DFT results

| Formula | System | Theory | Remark | Result |
|---|---|---|---|---|
| pristine ruthenium (0001) substrate | surface Ru atom (bonded to 9 Ru, and to N of the adsorbate; 0.1 Å above the adsorbate-free surface's top heavy atom) beside intact adsorbed NH3, areal coverage of 0.99 per square nanometer | RPBE ΔSCF on r²SCAN+rVV10 geometries | - | ruthenium 3d5/2 electron binding energy below the Fermi level after calibration against a single experimental peak 279.84 eV; ΔEB(Ru 3d5/2) relative to the substrate line -0.15 eV |
| bare RuAl(110) surface | surface Ru atom (bonded to 6 Al and 4 Ru, and to Cl of the adsorbate; 0.2 Å above the adsorbate-free surface's top heavy atom; one of 4 alike) beside intact adsorbed NbCl5, areal coverage of 1.00 per square nanometer | r²SCAN ΔSCF on r²SCAN+rVV10 geometries | its lab check passed, but had no case like this; its calibration, in a metal, may not carry over; at best metastable, as a reacted form is lower | ruthenium 3d5/2 electron binding energy below the Fermi level after calibration against a single experimental peak 278.95 eV |
| bare Cu(111) | Ru atom (in O3Ru; bonded to 3 O, and to 2 Cu of the surface) of the adsorbed product of the step RuO4 → RuO3* + O*, coverage 1.14 per nm² | RPBE ΔSCF on r²SCAN+rVV10 geometries | its lab check passed, but had no case like this; its calibration, in a metal, may not carry over; the product may have lower forms; less sure for a transition metal in a compound | ruthenium 3d5/2 electron binding energy below the Fermi level after calibration against a single experimental peak 281.10 eV |
| bare TiN(100) surface | Ru atom (bonded to 7 C) of intact adsorbed tricarbonyl(1,3-cyclohexadiene)ruthenium, areal coverage of 0.86 per square nanometer | RPBE ΔSCF on r²SCAN+rVV10 geometries | its lab check passed, but had no case like this; its calibration, in a metal, may not carry over; less sure for a transition metal in a compound | ruthenium 3d5/2 electron binding energy below the Fermi level after calibration against a single experimental peak 281.72 eV |
| HfO₂(1̄11) (monoclinic, hydroxylated, 2.3 terminal OH nm⁻² + 2.3 bridging OH nm⁻²) | Ru atom (in C7H9Ru; bonded to 5 C, and to 3 O and Hf of the surface) of the adsorbed product of the step O-H* + Ru(EtCp)2 → O-Ru(EtCp)* + EtCpH, areal coverage of 0.76 per square nanometer | PBEsol ΔSCF on r²SCAN+rVV10 geometries | its lab check passed, but had no case like this; its calibration, in a metal, may not carry over; the product may have lower forms; less sure for a transition metal in a compound | Ru 3d5/2 binding energy (referenced to the vacuum level of the adsorbate-free surface, calibrated to one measured line) 285.62 eV |
| bare RuO₂(110) surface | - | RPBE ΔSCF on r²SCAN+rVV10 geometries | its calibration, in a metal, may not carry over | ruthenium 3d5/2 photoemission binding energy Eb of the bulk interior line, on a Fermi-referenced scale anchored to one measured line 280.77 eV |
| (2×1)-reconstructed Si(100) surface with each dimer atom capped by one Cl | Ru atom (bonded to 4 O) of intact adsorbed RuO4, areal coverage of 0.85 per square nanometer | r²SCAN ΔSCF on r²SCAN+rVV10 geometries | its lab check passed, but had no case like this; its calibration, in a metal, may not carry over; at best metastable, as a reacted form is lower; a bond of the surface opens; less sure, as electrons probably drifted into a level that the hole pulls down; functionals disagree widely; less sure for a transition metal in a compound | Ru 3d5/2 binding energy (referenced to the vacuum level of the adsorbate-free surface, calibrated to one measured line) 290.44 eV |
| amorphous SiO₂ with 4.1 Si-CH₃ groups/nm² | Ru atom (in O4Ru; bonded to 4 O) of reacted RuO4 (turned into CH3O4Ru (with CH3 from the slab, on Si)), areal coverage of 0.69 per square nanometer | PBEsol ΔSCF on r²SCAN+rVV10 geometries | its lab check passed, but had no case like this; one small patch, and a learned potential made the glass; its calibration, in a metal, may not carry over; other products may be lower; less sure, as electrons probably drifted into a level that the hole pulls down; functionals disagree widely; less sure for a transition metal in a compound | Ru 3d5/2 binding energy (referenced to the vacuum level of the adsorbate-free surface, calibrated to one measured line) 290.58 eV |
| bare Mo(110) | Ru atom (bonded to 7 C, and to 3 Mo of the surface) of intact adsorbed (benzene)(1,3-cyclohexadiene)ruthenium, coverage 0.89 per nm² | r²SCAN ΔSCF on r²SCAN+rVV10 geometries | its lab check passed, but had no case like this; partly dissociated, with a bond stretched by over 18%; its calibration, in a metal, may not carry over; less sure for a transition metal in a compound | ruthenium 3d5/2 electron binding energy below the Fermi level after calibration against a single experimental peak 280.32 eV |